Simulation summary

HfNi₄Au (space group F4̄3m) by PET-OMat-S (machine-learned potential) => isotropic shear modulus μ (Hill approximation) 88.95 GPa, E_Hill 230.9 GPa, elastic stiffness c11 291.3 GPa, elastic stiffness c12 140.2 GPa, elastic stiffness c44 99.21 GPa, Poisson's ratio ν_H in the Hill approximation 0.298
ordered InP₀.₅Sb₀.₅ (space group R3m) by DFT-PBEsol => isotropic shear modulus μ (Hill approximation) 23.72 GPa, E_Hill 61.68 GPa, elastic stiffness c11 86.30 GPa, elastic stiffness c12 35.81 GPa, elastic stiffness c13 30.36 GPa, elastic stiffness c33 97.90 GPa
ZrAuGa (space group P63/mmc) by PET-OMat-S (machine-learned potential) => isotropic shear modulus μ (Hill approximation) 47.38 GPa, E_Hill 125.1 GPa, ΔE relative to F4̄3m -19.04 meV atom⁻¹, Poisson's ratio ν_H in the Hill approximation 0.320, polycrystalline longitudinal elastic wave velocity v_l 4.069 km/s, speed of sound (shear waves, polycrystal) 2.094 km/s
Pd₅SnGe (space group P4/mmm) by MACE-MPA-0 (machine-learned potential) => isotropic shear modulus μ (Hill approximation) 47.79 GPa, E_Hill 128.2 GPa, elastic stiffness c11 181.7 GPa, elastic stiffness c12 111.7 GPa, elastic stiffness c13 111.0 GPa, elastic stiffness c33 177.8 GPa
CsK₂AgO₂ (space group I4/mmm) by PET-OMat-S (machine-learned potential) => isotropic shear modulus μ (Hill approximation) 7.74 GPa, E_Hill 21.21 GPa, elastic stiffness c11 47.00 GPa, elastic stiffness c12 11.70 GPa, elastic stiffness c13 20.34 GPa, elastic stiffness c33 46.05 GPa
La₄Sn₃PbO₄ (space group I4mm) by MACE-MPA-0 (machine-learned potential) => isotropic shear modulus μ (Hill approximation) 17.52 GPa, E_Hill 47.98 GPa, max. Γ phonon freq. (computed cell) 469.6 cm⁻¹, enthalpy of mixing ΔH_mix from the P4/nmm end members LaSnO and LaPbO 3.076 meV atom⁻¹, Poisson's ratio ν_H in the Hill approximation 0.369
Cd₃Hg₂S₄Te (space group R3m) by PET-OMat-S+D3(BJ) (machine-learned potential) => isotropic shear modulus μ (Hill approximation) 13.22 GPa, E_Hill 36.58 GPa, elastic stiffness c11 72.74 GPa, elastic stiffness c12 40.95 GPa, elastic stiffness c13 40.17 GPa, elastic stiffness c33 83.48 GPa
sulvanite-type Cu3VTe4 (space group P-43m) by DFT-r2SCAN => isotropic shear modulus μ (Hill approximation) 20.81 GPa, E_Hill 51.65 GPa, elastic stiffness c11 60.37 GPa, elastic stiffness c12 19.67 GPa, elastic stiffness c44 21.12 GPa